formula	case	functional	remark	result
2-atom Sn cluster on the bare GaAs(110) surface	lowest-energy isomer identified, without surface reaction	HSE06+D3(BJ)//r2SCAN+rVV10	the same calculation in r2SCAN+rVV10 missed its lab check	energy per atom to break the cluster up completely into isolated adatoms on the surface 0.29 eV; ΔE for detaching one adatom to infinite separation on the surface 0.57 eV; E<sub>b</sub>/n relative to isolated gas-phase atoms (positive = bound) 3.02 eV
Nb5 cluster on Pt(111)	lowest-energy isomer identified, without surface reaction	r2SCAN+rVV10	this method missed its lab check; the program warned about an electronic state	energy per atom to break the cluster up completely into isolated adatoms on the surface -0.46 eV; ΔE for detaching one adatom to infinite separation on the surface -0.41 eV; energy per atom relative to the bulk metal 0.22 eV; E<sub>b</sub>/n relative to isolated gas-phase atoms (positive = bound) 6.54 eV; ΔE of fission into supported clusters of size 3 and 2 0.09 eV
6-atom Sb cluster on the bare RuAl(110) surface	lowest-energy isomer identified, without surface reaction	RPBE	the same calculation in r2SCAN+rVV10 missed its lab check	energy per atom to break the cluster up completely into isolated adatoms on the surface 0.02 eV; ΔE for detaching one adatom to infinite separation on the surface 0.01 eV; E<sub>b</sub>/n relative to isolated gas-phase atoms (positive = bound) 3.62 eV; ΔE of fission into supported clusters of size 4 and 2 0.02 eV; ΔE of fission into supported clusters of size 3 and 3 0.14 eV
a 3-atom Fe cluster on hydroxylated monoclinic HfO2(-111), with 2.3 terminal OH and 2.3 bridging OH per nm²	lowest form found, unreacted with the surface	r2SCAN+rVV10	this method missed its lab check; rests on an intact structure that is metastable against reacting with the surface	energy per atom to break the cluster up completely into isolated adatoms on the surface 0.64 eV; energy per atom relative to the bulk metal 2.16 eV; E<sub>b</sub>/n relative to isolated gas-phase atoms (positive = bound) 2.73 eV